Q: What does r²SCAN give for SrLaMgRuO6 (space group Pc)?
A: The lowest optical phonon frequency ω_opt(Γ) is 80 cm^-1.

Q: What does r²SCAN+rVV10 give for monoclinic InAsSe (space group P21/m, No. 11)?
A: The E_form is -0.40 eV/atom.

Q: What does r²SCAN give for LaCdAl (space group C2/m)?
A: The total magnetic moment per atom is 0.00 Bohr magnetons per atom.

Q: What does r²SCAN give for the orthorhombic Ti3Zn2Ga (131) surface (space group Cmmm, No. 65)?
A: The work function Φ is 4.32 eV.

Task: estimate the r²SCAN result for alpha-zinc metaphosphate (space group C2/c, No. 15).
Answer: largest eigenvalue of κ_lat (r2SCAN, phonon BTE, T = 300 K) 7.78 W/mK

Task: estimate the r²SCAN result for the cubic ordered Ga0.75Al0.25P (310) surface (space group P-43m, No. 215).
Answer: γ_surf 1.17 J m⁻²

Q: What does G0W0 from r²SCAN, before the exciton give for rhombohedral AlGeSe (space group R-3m, No. 166)?
A: The calculated G₀W₀ quasiparticle gap (excitonic effects neglected) is 1.71 eV.

Q: What does r²SCAN+U give for Na2CuFeO4 (space group P2/m)?
A: The E_form is -1.46 eV/atom.

Task: estimate the Boltzmann equation in r²SCAN result for Mg2SnSiP4 (space group I-4).
Answer: off-diagonal fraction κOD/κL at 300 K (BTE, r2SCAN) 1.00 %, ratio of largest to smallest principal lattice thermal conductivity at 300 K from the phonon Boltzmann equation at the r²SCAN level 1.03, smallest eigenvalue of the κL tensor at 300 K (r2SCAN-BTE) 16.59 W/mK, mean relative phonon linewidth at 300 K (BTE, r2SCAN) 0.60 % and lattice thermal conductivity (κxx + κyy + κzz)/3 at 300 K (r2SCAN, BTE) 16.90 W/mK

Q: What does r²SCAN give for the (201) surface of Sc3AgS (space group Pnma)?
A: The γ_surf is 1.34 J m⁻².

Q: What does linear response in r²SCAN give for rhombohedral Sr2RhGa (space group R3m, No. 160)?
A: The λep is 0.30.

Q: What does HSE06 give for monoclinic samarium digermanate (space group C2/m, No. 12) (remark: 4f levels left out)?
A: The calculated band gap is 5.77 eV.